Calculated properties

rev-vdW-DF2 run on AlCpCl adsorbed on Al-terminated RuAl(100) finished: minimum adsorbate–surface Al–Ru distance = 2.38 Å, shortest bond between an Al atom of the adsorbate and an Al atom of the surface = 2.77 Å, minimum adsorbate–surface Cl–Al distance = 2.46 Å, length of the longest C-C bond within the adsorbed species = 1.46 Å, length of the longest Al-C bond within the adsorbed species = 2.19 Å, d(Al–Cl) in the adsorbate = 2.33 Å
rev-vdW-DF2 run on Al(NMe2)3 adsorbed on Ru(0001), with a full layer of H in fcc hollows, coverage 0.99 per nm², intact (remark: a bond of the surface opens) finished: shortest Al-Ru bond length between adsorbate and surface = 2.65 Å